PET-MAD-S 1.6 (machine-learned potential) gives Au4CuY (space group R3m, No. 160) a bulk elastic modulus of 118 GPa.

SevenNet-l3i5 (machine-learned potential) predicts that InCrBi2O6 (space group R3, No. 146) has a bulk elastic modulus of 107 GPa.

PBEsol gives CsCl-type PdCa a bulk elastic modulus of 63 GPa.

HSE06+D3(BJ) predicts that BiSb3Te4Br4 (space group Cm) has a bulk elastic modulus of 23 GPa.

MACE-MPA-0+D3(BJ) (machine-learned potential) gives CdLiCsSe2 (space group I-4m2, No. 119) a bulk elastic modulus of 24 GPa.

PET-OMAD-S (machine-learned potential) gives BeCd4SSe4 (space group Imm2) a bulk elastic modulus of 57 GPa.

SevenNet-0 (machine-learned potential) gives AlAuNi2 (space group P4/mmm, No. 123) a bulk elastic modulus of 158 GPa.

PET-OMAD-S (machine-learned potential) gives AlCuY2 (space group Fm-3m, No. 225) a bulk elastic modulus of 64 GPa.